DFT results

According to RPBE, the beta1-Cu$_{3}$Al(110) surface has a RPBE ΔE$_{ads}$(*H) of -0.10 eV, an OH adsorption energy using the revised PBE functional of Hammer, Hansen and Nørskov of -0.31 eV and a RPBE adsorption energy of H relative to that of OH of 0.21 eV.
At the RPBE level, a (10$\bar{1}$)-oriented surface of dolerophanite (Cu$_{2}$O(SO$_{4}$)) (remark: relaxed again to a c axis 7% longer than its try's) shows a RPBE ΔE$_{ads}$(*H) of -1.08 eV.
According to RPBE, the MnCoGa(110) surface (space group I4mm) has a RPBE ΔE$_{ads}$(*H) of -0.30 eV, a RPBE ΔE$_{ads}$(*N) of 0.30 eV and a ΔE_H* − ΔE_N* (RPBE) of -0.604 eV.
At the RPBE level, the ScHfN$_{2}$(10$\bar{1}$4) surface (space group R$\bar{3}$m) (slab: large) shows a RPBE ΔE$_{ads}$(*H) of -0.028 eV.